Computed values

According to PBEsol, Co2Ni3 (C2/m) has a density of states within about 0.2 eV of the Fermi energy of 1.151 states/eV per atom, a spin polarization near EF of -71.52 % and a largest atomic spin magnetic moment of 1.701 Bohr magnetons.
According to r2SCAN+D3(BJ), ReSSe (Pm) has a mass per unit volume of 8.579 g/cm3, an average nearest-neighbour interatomic distance of 2.420 angstrom, a lattice parameter a of 5.856 angstrom, a unit-cell edge length b of 3.083 angstrom, a c lattice constant of 12.75 angstrom and a conventional unit cell angle β of 90.86 degrees.
According to PET-MAD-S 1.6 (machine-learned potential), Cd2Zn6S5Te3 (P3m1) has a Hill-averaged shear modulus GH of 24.00 GPa, a Hill-averaged Young's modulus of 63.16 GPa, a C11 of 88.38 GPa, a C12 of 41.49 GPa, a C13 of 35.75 GPa and a C33 of 112.6 GPa.
At the MACE-MPA-0 (machine-learned potential) level, CoNi8Pt4 (C2/m) shows a V/N of 12.6 Å^3/atom.